First-principles data

According to HSE06@PBE, Al2SeS in P-3m1 has a calculated smallest direct gap of 3.134 eV.
According to HSE06@PBE, a freestanding sheet of Cl3Y in C2/m, No. 12 (1 layer thick) has a calculated smallest direct gap of 6.620 eV.
At the hybrid DFT (HSE06) level, a freestanding sheet of GeSb2SeTe3 in R3m, No. 160 (1 layer thick) shows a calculated smallest direct gap of 0.568 eV.
Measurements on GaN (F-43m) find a band gap of 3.3 eV (cubic). At the DFT (LDA) level, cubic GaN shows a calculated smallest direct gap of 1.893 eV.